Calculated properties

- La5P4As, (001) film, about 11 Å thick ({110} on the underlying cubic axes), with Nd for the outermost La: r²SCAN N(E) within ~0.2 eV of EF 0.635 states/eV per atom, spin polarization near EF 75.14 %, maximum atom-resolved spin moment 3.217 μB
- Sc3FeIn3Ge2 (scandium iron indium germanide) in P-62m: r²SCAN N(E) within ~0.2 eV of EF 0.280 states/eV per atom
- intermetallic MgLaPt in P4/nmm: PBEsol N(E) within ~0.4 eV of EF 0.673 states/eV per atom
- Sn2Ge3SeTe4 in R3m, (11-20) surface, 4.3 Å thin film: PBEsol surface energy γ 0.3 J m-2
- La2NiGeO6 in C2/m, neutral Li at an interstitial site, supercell size: 30 atoms, reference: pure elements: r²SCAN (remark: not the ground state) formation energy 2.5 eV
- CdCl2-type CdBr2 in R-3m, sheet, 3 layers: rev-vdW-DF2 E_vac − E_CBM 4.6 eV
- intermetallic PtAg2 in P-3m1: MGGAC N(E) within ~0.2 eV of EF 0.350 states/eV per atom, average band velocity magnitude at EF 9.287 10⁵ m/s
- RbSbTe2 in R3m, (11-20) surface, 4.4 Å thin film: HSE06 VBM depth below vacuum 4.5 eV
- Mg3RhCu2, (110) film, about 9 Å thick, with Ag for the outermost Mg: r²SCAN work function φ 4.6 eV
- intermetallic Nb3W2Mo4 in P-3m1: PBEsol elastic stiffness constant C44 132.3 GPa, νH 0.311, polycrystalline longitudinal elastic wave velocity vl 5.864 km/s, polycrystalline shear wave velocity 3.070 km/s, elastic-constant Debye temperature TD 405.5 K
- AgAuAl2 in P-1: PBEsol formation energy from the elements -0.3 eV per atom
- Sr3Co2O4Cl2, (101)-oriented slab, ca. 8 Å thick, outermost cobalt exchanged for iron: HSE06 magnetization M 0.6 μB per atom